Calculated properties

According to HSE06 with spin-orbit coupling, GaAlTe2 [R3m] has a HSE06 valence-band-edge Rashba constant of 0.14 eV Å, an overall uniaxial spin fraction at the conduction band minimum in HSE06 of 50 %, an offset of the smallest direct gap above the band gap from the HSE06 hybrid functional with spin-orbit interaction of 0.51 eV, an overall single-axis fraction of the VBM spin texture (HSE06) of 50 % and a valley splitting Δ_v of the valence band edge at the HSE06 level of 0.000 meV. According to HSE06 with spin-orbit coupling, BiInSe2S [R3m] has a HSE06 valence-band-edge Rashba constant of 1.21 eV Å, an overall uniaxial spin fraction at the conduction band minimum in HSE06 of 50 %, an offset of the smallest direct gap above the band gap from the HSE06 hybrid functional with spin-orbit interaction of 0.03 eV, an overall single-axis fraction of the VBM spin texture (HSE06) of 50 % and a valley splitting Δ_v of the valence band edge at the HSE06 level of 0.000 meV. At the HSE06 with spin-orbit coupling level, K2Pb2O3 [I213] shows a HSE06 valence-band-edge Rashba constant of 0.10 eV Å, an overall uniaxial spin fraction at the conduction band minimum in HSE06 of 33 %, an offset of the smallest direct gap above the band gap from the HSE06 hybrid functional with spin-orbit interaction of 0.01 eV, an overall single-axis fraction of the VBM spin texture (HSE06) of 33 % and a valley splitting Δ_v of the valence band edge at the HSE06 level of 0.000 meV. According to HSE06 with spin-orbit coupling, AlI2Br [Cmc21] has a HSE06 valence-band-edge Rashba constant of 0.14 eV Å, an overall uniaxial spin fraction at the conduction band minimum in HSE06 of 78 %, an offset of the smallest direct gap above the band gap from the HSE06 hybrid functional with spin-orbit interaction of 0.12 eV, an overall single-axis fraction of the VBM spin texture (HSE06) of 97 % and a valley splitting Δ_v of the valence band edge at the HSE06 level of 0.000 meV.